Simulation summary

r²SCAN predicts that cubic OsReTi2 (Fm-3m, No. 225) has a Fermi-level density of states of 0.68 per eV per atom.
r²SCAN gives n = 2 Ruddlesden–Popper O7Sr3Ti2 a bulk/shear modulus ratio of 1.66, a vl of 7.42 km/s, a transverse sound velocity of 4.29 km/s, a Debye sound velocity vD of 4.76 km/s, a Debye temperature θD of 604 K and a κph,min of 1.6 W m-1 K-1.
r2SCAN+rVV10 gives C18H20Ag2N8 (P-1) a mean Bader basin volume V_Bader of Ag of 25.0 Å3, a mean Bader basin volume V_Bader of C of 9.7 Å3, a mean Bader basin volume V_Bader of N of 16.9 Å3 and a mean Bader basin volume V_Bader of H of 5.3 Å3.
r2SCAN+U shifted to the HSE06 gap gives orthorhombic Cu2FeO4 (Imma, No. 74) a calculated blueshift of the absorption onset from the bandgap of 0.21 eV, an optical absorption edge at 10 μm⁻¹ (direct transitions only) of 1.80 eV, an optical absorption coefficient for vertical transitions at a wavelength of 589 nm of 21 per μm and a limiting efficiency of a 0.5-micrometre-thick solar cell based on the direct absorption spectrum of 24.8 %.